Calculated properties

C2H4N2S2 [P21/c] by PBEsol+D3 → theoretical Eg^dir 2.237 eV